When charge-compensated Gd/Sc co-doped polar orthorhombic ZrO$_2$ (Pca2_1) with Gd on 3.12% and Sc on 3.12% of cation sites and vacancies on 1.56% of O sites (cell relaxed to zero stress, single Zr$_{30}$GdScO$_{63}$ SQS, all units switched together through Pbcm, oxygen penetrating the cation planes) is calculated with r²SCAN+rVV10 (remark: not checked against measurements), the switching barrier is 131.8 meV per formula unit, the energy of the reversed state relative to the start, with the dopants left in place is 2.8 meV per formula unit and the spontaneous polarization (half the charge switched along c) is 66.2 μC/cm².
When A7 P [R-3m] (r2SCAN structure) is calculated with r2SCAN (remark: without dispersion, so weakly bound layers or chains may lie too far apart), the product ρλ of resistivity and mean free path (constant mean free path, along a) is 36.2 ×10⁻¹⁶ Ω m², the product ρλ of resistivity and mean free path (constant mean free path, along c) is 46.6 ×10⁻¹⁶ Ω m² and the product ρλ of resistivity and mean free path (constant mean free path, from the conductivity's mean over directions) is 39.1 ×10⁻¹⁶ Ω m².